beta-SiC, Zn_Si defect, 3C polytype, charge -1, spin 1/2, about C3v symmetry, nucleus: Si with 4 C at 1.88 to 1.89 Å, 3.43 Å from the atom with the most spin, mean of 3 alike / HSE (remark: the isotropic part lacks core polarization) / principal ²⁹Si hyperfine value (smallest in size): 2.68 MHz / principal ²⁹Si hyperfine value (middle in size): 3.49 MHz / principal ²⁹Si hyperfine value (largest in size): 3.69 MHz